First-principles data

Formula, Space group, Theory, Remark, Result
Ba₄Li₃AgP₄, Imm2, PBEsol, doubtful, static dielectric constant 28
NaHfZrN₃, C2/m, PBEsol, -, static dielectric constant 34
Na₃Bi₂SbTe₆, C2/m, r²SCAN+D3(BJ), doubtful, hole mass (harmonic mean over directions) 0.868 m_e
Ag₅Ge, Amm2, HSE12, -, density of states within about 0.4 eV of the Fermi level 0.279 states/eV per atom